Crystal & Symmetry & Method & Result \\
\hline
In7P2As5 & R3m & GGA-PBEsol & Voigt–Reuss–Hill shear modulus 27.64 GPa; VRH Young's modulus 71.61 GPa; elastic stiffness constant C11 101.0 GPa; elastic stiffness constant C12 40.25 GPa; elastic stiffness constant C13 33.59 GPa; elastic stiffness constant C33 107.9 GPa \\
titanium tantalum molybdenum silicide Ti₂TaMoSi₄ & Pmm2 & PET-OMat-S (machine-learned potential) & Voigt–Reuss–Hill shear modulus 51.25 GPa; VRH Young's modulus 138.4 GPa; Hill-averaged Poisson ratio 0.350; polycrystalline longitudinal sound velocity 5.803 km/s; isotropic aggregate VS 2.787 km/s; elastic-constant Debye temperature TD 376.1 K \\